Computed values

When a Fe substitutional on Zr in monoclinic zirconium(IV) oxide [P2₁/c, monoclinic] (charge 0, spin 2, about C1 symmetry, nucleus: Zr with 7 O at 2.04 to 2.27 Å, 3.15 Å from the atom with the most spin) is calculated with PBEsol on HSE06 geometries (remark: hardly checked against measurements for such a metal; the ground state is unsure; the isotropic part lacks core polarization), the axial hyperfine parameter b of ⁹¹Zr (defined by A∥ = a + 2b) is -0.79 MHz. When an oxygen–zirconium divacancy in ordered Hf₀.₅Zr₀.₅O₂ [Pc, monoclinic] (polar orthorhombic phase, Hf and Zr in alternate (001) planes, charge -1, spin 1/2, on the O site with 1 Hf and 2 Zr at a mean 2.11 Å, about C1 symmetry, nucleus: Zr with 7 O at 2.07 to 2.27 Å, 3.79 Å from the atom with the most spin) is calculated with r2SCAN on HSE06 geometries (remark: this charge is never the stable one; the isotropic part lacks core polarization; in a test radical the isotropic part was over 25% off the all-electron value), the axial hyperfine parameter b of ⁹¹Zr (defined by A∥ = a + 2b) is -1.35 MHz.